## α-quartz silicon dioxide (space group P3221), fluorine on the oxygen site complexed with tin on the silicon site, q = 0, point group C1
RPBE at r²SCAN's lattice results
F-Si bond distance at the defect site: 1.594 angstrom